DFT results

HSE06 gives (NH4)2Mn(H2P2O7)2·2H2O (space group No. 2) a calculated E_gap of 5.2 eV.
r²SCAN gives HfZrTiNi2Pd2As4 (space group No. 6) an elastic shear modulus of 65.6 GPa, a modulus of elasticity of 171 GPa, a lateral contraction ratio ν of 0.30, a crystallographic density Dx of 8.67 g cm⁻³, an incompressibility K of 141 GPa and a Ranganathan–Ostoja-Starzewski anisotropy index of 0.11.
r²SCAN+rVV10 gives PtS2 (space group No. 14) a band-gap shift per unit pressure of -46.4 meV/GPa, a calculated derivative of the band gap with respect to ln V of 1.59 eV, a calculated hydrostatic deformation potential of the lowest direct gap (dE/d ln V) of 3.12 eV and an incompressibility K of 34.2 GPa.
r²SCAN gives Ca4SmO(BO3)3 (space group Cm) an average Bader charge of Ca of 1.62 e, an average Bader charge of Sm of 2.22 e, an average Bader charge of B of 2.40 e and an average Bader charge of O of -1.59 e.
r²SCAN gives Ca5AuZn4 (space group No. 123) an absorption cross section per unit volume of a small sphere in water from 400 to 700 nm of 37 μm²/μm³ and an absorption cross section per unit volume of a small sphere in water from 700 to 1350 nm of 4.6 μm²/μm³.
r²SCAN+rVV10 predicts that Rb2SiSe4 (space group No. 12) has a b-axis hole effective mass of 0.48 m0, a valence-band hole effective mass at an angle of 8° to c of 3.1 m0 and an effective mass of holes at 8° to the bc-plane normal of 16 m0.
r²SCAN+rVV10 gives SrYTe2 (space group No. 123) a density of states at the Fermi energy including spin-orbit interaction of 0.36 per eV per atom.
r²SCAN gives BaCuO2 (space group R-3m) a local magnetic moment on Cu of 0.45 μ_B and a local magnetic moment on O of 0.24 μ_B.
r²SCAN predicts that ordered Ba0.5Ca1.5Ga (space group No. 65) has a g(EF) of 0.78 per eV per atom.
r²SCAN+rVV10 gives BaLaRh (space group No. 166) an imaginary dielectric function ε2 (interband only) at 0.5 eV of 50, an imaginary dielectric function ε2 (interband only) at 0.75 eV of 31, an imaginary dielectric function ε2 (interband only) at 1 eV of 23, an imaginary dielectric function ε2 (interband only) at 1.25 eV of 20, an imaginary dielectric function ε2 (interband only) at 1.5 eV of 15 and an imaginary dielectric function ε2 (interband only) at 2 eV of 13.
r²SCAN gives Yb2Fe3Si5 (space group No. 128) a net magnetization of 0.1 μB/atom.
r²SCAN+rVV10 predicts that Y5BiTe4 (space group Immm) has a reflection dip wavelength λ_dip of 640 nm and a minimum reflectance of the dip of 17 %.